First-principles data

| Crystal | Symmetry | Case | Functional | Remark | Result |
|---|---|---|---|---|---|
| Y3Co2Sn3 | C2/m | - | AM05 | - | density of states within about 0.2 eV of the Fermi level 0.666 states/eV per atom |
| Au2In2Bi | Cmc21 | (100) surface plane, film thickness 8.6 Å | PBEsol+D3(BJ) | doubtful: it includes the strain energy of another functional's geometry | surface energy 1.23 J/m² |
| ZrPt2Ag | I4/mmm | Cu substituting for Pt, 1 in 16 | r2SCAN | - | substitution energy 1.48 eV |
| SrCuSb | P63/mmc | lutetium substituting for strontium, doped with 12.5% lutetium | PBEsol | - | density of states within about 0.4 eV of the Fermi level 0.359 states/eV per atom |
| Cd2OTe | I-42d | (110) surface, 8.2 Å film | r2SCAN+rVV10 | - | ionization potential 5.41 eV |
| CoPtNi2Si5 | P3m1 | (11-20) surface plane, film thickness 5.6 Å | PBEsol | - | theoretical band gap 0.00 eV |
| InGaWO6 | P-421m | - | HSE06 | - | theoretical widest gap near the Fermi level 3.030 eV; theoretical gap between filled and empty levels 3.030 eV |
| Ni3Cu2Ga | Cmmm | (100) surface plane, film thickness 7.3 Å | r2SCAN | - | surface energy 2.05 J/m² |
| NbWSiC3 | P3m1 | neutral silicon-on-tungsten antisite, 24-atom simulation cell | PBEsol | - | density of states within about 0.4 eV of the Fermi level 0.381 states/eV per atom |
| alpha-Sn | Fd-3m | substitutional magnesium impurity, 1-in-32 replacement | PBEsol | - | substitution energy 0.77 eV |
| Fe2Mo | P63/mmc | - | HSEsol | - | net moment 1.90 μB per atom |
| Ge3BiGaTe6 | Cm | neutral germanium vacancy defect (site 2 of 3), 33-atom simulation cell | rVV10 | - | density of states within about 0.4 eV of the Fermi level 0.418 states/eV per atom |